DFT results

## CdGeP2 chalcopyrite
LDA results
remark: doubtful: it includes the strain energy of another functional's geometry
E_form: -0.1 eV/atom
experiment: formation enthalpy = -97.2 kJ/mol, or -0.252 eV/atom

## Ga3Al5As4P4 (space group R3m)
r2SCAN-L results
remark: doubtful: it includes the strain energy of another functional's geometry
E_form: -0.6 eV/atom